DFT results

ZnSe (zinc selenide), complex formed by a selenium monovacancy and a zinc monovacancy, ground-state configuration in each charge state / HSE06 (remark: it may have changed its form; not checked against measurements) / formation energy shift for q = +1 at E_F = E_V under -2% in-plane biaxial strain on (001), energetically preferred orientation 0 meV